Simulation summary

## C6H8S4 in P1, no. 1, at p = 4 GPa
r2SCAN+D3(BJ) results
remark: doubtful
directional harmonic mean hole mass ⟨1/m_h*⟩⁻¹: 2.341 m_e

## SnCd3Se4 in P2/c
OFR2 results
remark: doubtful: it includes the strain energy of another functional's geometry
ΔH_f: -0.55 eV/atom

## AlMn in P4/mmm, no. 123
PBEsol results
remark: not the ground state
DOS near E_F (about ±0.4 eV): 1.402 states/eV per atom
largest local magnetic moment (spin contribution): 1.613 μB
measured: AlMn (τ, P4/mmm): ordered moment 1.94 μB (for Mn)

## Ba2AgAu4Sb3 in P-4m2, no. 115
MACE-MPA-0 (machine-learned potential) results
remark: without LO-TO splitting
highest phonon wavenumber at q = 0 (without LO–TO splitting): 147 cm^-1

## Sn3Pb5O8 in I4mm
HSE06 results
calculated E_gap: 1.48 eV

## C18H10F2N2 in P2_1/c, no. 14
SCAN results
remark: doubtful
conduction-band effective mass: 2.70 m_e

## NaPtO6I in P312, no. 149
PBEsol results
Debye temperature from elastic constants: 323.9 K

## C10H4P2S2 in P2_1/c, no. 14
rVV10 results
volume: 14.5 Å3/atom

## LiCoN in Pmn21
WC results
DOS near E_F (about ±0.2 eV): 0.497 states/eV per atom

## MgZr4N5 in Immm, +3% biaxial strain in the (001) plane, other dimensions held
HSE06 results
calculated E_gap: 0.00 eV

## HgN3 in P2_1/c, no. 14, at p = 1 GPa
rev-vdW-DF2 results
conduction-band effective mass: 1.50 m_e

## In4NAsBi2 in P3m1, no. 156
PET-OMat-S (machine-learned potential) results
C11: 35.75 GPa
C12: 36.06 GPa
C13: 30.45 GPa
C33: 72.15 GPa
C44: 8.79 GPa